Simulation summary

HSE12s predicts that Hf₅TiN₅ (C2/m, #12) has a DOS within ~0.4 eV of E_F of 0.329 states/eV per atom.
DFT-HSE06 predicts that the Si_P defect in lacroixite (NaAlPO₄F) (substituted fraction x = 1/4) has a length of lattice vector a of 6.475 Å, a cell parameter along the b axis of 8.321 Å, a lattice constant c of 6.947 Å, a ⟨d_NN⟩ (dopant site, 4-fold coordination) of 1.622 Å and an atomic volume change ΔΩ/Ω_0 of 1.689 %.